Calculated properties

[r²SCAN ΔSCF on r²SCAN+rVV10 geometries] adsorbate-free Ir (111) facet, surface Ir atom (bonded to H and 9 Ir; level with the adsorbate-free surface's top heavy atom; one of 2 alike) beside reacted SiH2(NEt2)2 (split into C8H20N2Si (on Ir) and 2 × H (on Ir)), adsorbed at an areal density of 0.63/nm² (remark: its lab check passed, but had no case like this; other products may be lower): core-level Ir 4f7/2 binding energy (from the Fermi level, calibrated to one measured line) = 60.32 eV, core-level Ir 4f7/2 binding-energy shift (relative to the substrate's own line) = -0.49 eV, initial-state part of the Ir 4f7/2 shift (relative to the substrate's own line) = -0.50 eV, final-state (screening) part of the Ir 4f7/2 shift (relative to the substrate's own line) = 0.01 eV
[r2SCAN] beta-Ga2O3 in C2/m, K on Ga's site, on the Ga site with 6 O neighbours at a mean 2.00 Å, net spin 0 μB at charge 0 and 1 μB at charge -1 (remark: one charge is never the lowest (negative U); such values missed their lab check): effective phonon energy (charge 0, along the 0/-1 configuration coordinate) = 66 meV, effective phonon energy (charge -1, along the 0/-1 configuration coordinate) = 28 meV
[HSE06 on r²SCAN geometries] amorphous indium-gallium oxide (2:1 In:Ga), In atom (neighbours O at 2.05, 2.13, 2.18, 2.25, 2.25 and 2.31 Å; nearest metal In at 2.94 Å; 6.07 Å from the defect) at an O vacancy holding one H (charge 0; as H on metal; the missing O was bonded to 2 In and 2 Ga; nearest metals In at 1.8 Å, Ga at 2.1 Å, In at 2.5 Å, Ga at 2.9 Å and In at 3.0 Å) (remark: not checked against measurements; a learned potential made the glass; it may ionize in a larger cell; this method's Ga and In couplings were 30 to 70% too small in two measured radicals; the isotropic part lacks core polarization; this form is never the stable one in HSE06): isotropic ¹¹⁵In hyperfine coupling = 78.9 MHz, principal ¹¹⁵In hyperfine value (smallest in size) = 77.8 MHz, principal ¹¹⁵In hyperfine value (middle in size) = 78.0 MHz, principal ¹¹⁵In hyperfine value (largest in size) = 80.9 MHz
[r²SCAN with HSE06 band edges] diamond cubic Si, substitutional zinc dopant, dopant-favourable growth limit, (Δμ_Zn, Δμ_Si) = (0, 0) eV with respect to the elements (remark: not checked against measurements): formation energy with Fermi level at valence band top (charge -1) = 2.66 eV, formation energy with Fermi level at valence band top (charge -2) = 3.31 eV, formation energy with Fermi level in mid gap = 2.09 eV